First-principles data

Q: What does r2SCAN give for Rb3BAs2 (space group C2/c) (at 4.5 GPa)?
A: The lowest ω$_{opt}$(Γ) (< 0 if imaginary) is 44.85 1/cm.

Q: What does DD-RSH-CAM give for PbSi7C8 (space group P-4m2)?
A: The calculated minimum vertical band gap is 1.747 eV.

Task: estimate the HSE06 result for Ag$_2$HgSnS$_2$Se$_2$ (space group Fmm2) (+2.4% equibiaxial strain in (001)).
Answer: cell volume per atom 26.9 Å^3/atom

Task: estimate the PBEsol result for CaYIr$_4$ (space group F-43m) (+1% equibiaxial strain in (001)).
Answer: lowest ω$_{opt}$(Γ) (< 0 if imaginary) 68.25 1/cm